Simulation summary

When SiHF2_ad → SiHF_ad + F_ad on δ-Ni2Si (100) (Ni-terminated, axes b < a < c) is calculated with harmonic transition-state theory on rev-vdW-DF2 (remark: this method missed its lab check on barriers), the log10 k_f(200 °C) in s⁻¹ is 2.1, the log10 k_f(300 °C) in s⁻¹ is 3.9, the log10 k_f(400 °C) in s⁻¹ is 5.2 and the log10(k_rev/s⁻¹) at 300 °C, per site at unit coverages is 9.6.
We ran harmonic transition-state theory on optB88-vdW//rev-vdW-DF2 on H transfer from N2H4* to hfac* to form Hhfac* and NH2NH* on the Ir(111) surface (Hhfac: hexafluoroacetylacetone (enol), hfac: hexafluoroacetylacetonate) (remark: the same calculation in rev-vdW-DF2 missed its lab check on barriers; a lower minimum lies just before the saddle) and found that its log10 of the site-normalized forward rate constant in s⁻¹ at unit coverages, 200 °C is 13.0, its log10 of the site-normalized forward rate constant in s⁻¹ at unit coverages, 300 °C is 13.1 and its log10 of the site-normalized forward rate constant in s⁻¹ at unit coverages, 400 °C is 13.1.
We ran harmonic transition-state theory on rev-vdW-DF2 on the bond scission of adsorbed CH3C(C)CH3 that gives CH3C(C)CH2* and H* on ruthenium (0001) (remark: this method missed its lab check on barriers) and found that its log10 k_f(200 °C) in s⁻¹ is 6.5, its log10 k_f(300 °C) in s⁻¹ is 7.6, its log10 k_f(400 °C) in s⁻¹ is 8.3 and its log10(k_rev/s⁻¹) at 300 °C, per site at unit coverages is 4.5.
We ran harmonic transition-state theory on r²SCAN+rVV10//rev-vdW-DF2 on the reaction CH3C(CH2)(CH3)N* → CH3C(CH2)CH3* + N* on Si-terminated tetragonal MoSi2(112) (remark: the same calculation in rev-vdW-DF2 missed its lab check on barriers; the surface itself rearranges) and found that its log10 k_f(200 °C) in s⁻¹ is 5.2, its log10 k_f(300 °C) in s⁻¹ is 6.8, its log10 k_f(400 °C) in s⁻¹ is 7.9 and its log10(k_rev/s⁻¹) at 300 °C, per site at unit coverages is 7.4.
We ran harmonic transition-state theory on optB88-vdW//rev-vdW-DF2 on breakdown of RhCl(CO)* into RhCl* and CO* on an Rh(111) surface carrying a preadsorbed I layer of 4.0 atoms per nm² (slab area 1.01 × 10⁻¹⁴ cm² per cell) (remark: the same calculation in rev-vdW-DF2 missed its lab check on clean surfaces' barriers; the barrier may be too high, as the path starts above the reactants' lowest state; the saddle has no imaginary mode on a rigid slab) and found that its log10 k_f(200 °C) in s⁻¹ is 5.1, its log10 k_f(300 °C) in s⁻¹ is 6.4, its log10 k_f(400 °C) in s⁻¹ is 7.3 and its log10(k_rev/s⁻¹) at 300 °C, per site at unit coverages is 8.1.
We ran harmonic transition-state theory on rev-vdW-DF2 on CH3CHCH2* formation via H* + Pt(CH2CHCH2)* → CH3CHCH2* + Pt* on silicon-terminated PtSi(011) (axis convention b < a < c) (remark: this method missed its lab check on barriers; the saddle is mainly another motion than the bond's breaking) and found that its log10 of the site-normalized forward rate constant in s⁻¹ at unit coverages, 200 °C is -3.5, its log10 of the site-normalized forward rate constant in s⁻¹ at unit coverages, 300 °C is -0.5, its log10 of the site-normalized forward rate constant in s⁻¹ at unit coverages, 400 °C is 1.5 and its log10(k_rev/s⁻¹) at 300 °C, per site at unit coverages is 3.8.
When CH3CCH3(ads) → CH3CCH2(ads) + H(ads) on Si-terminated tetragonal WSi2(112) is calculated with harmonic transition-state theory on rev-vdW-DF2 (remark: this method missed its lab check on barriers), the log10 k_f(200 °C) in s⁻¹ is 6.4, the log10 k_f(300 °C) in s⁻¹ is 7.7, the log10 k_f(400 °C) in s⁻¹ is 8.6 and the log10(k_rev/s⁻¹) at 300 °C, per site at unit coverages is 3.2.
We ran harmonic transition-state theory on rev-vdW-DF2 on cyclo[CCCHCHCH]* → CCHCHCHC* on the Si-terminated (10-12) slab of TaSi2 (remark: this method missed its lab check on barriers; the surface itself rearranges) and found that its log10 k_f(200 °C) in s⁻¹ is 2.7, its log10 k_f(300 °C) in s⁻¹ is 4.8 and its log10 k_f(400 °C) in s⁻¹ is 6.2.